Computed values

[PBEsol] K3NaH4S4 in P1: average distance between Na and its 8 nearest neighbours = 3.028 Å
[PBEsol] ordered RbNa₀.₅Li₀.₅CuAs in Pm: average distance between Na and its 8 nearest neighbours = 3.026 Å, average distance between Li and its 8 nearest neighbours = 2.958 Å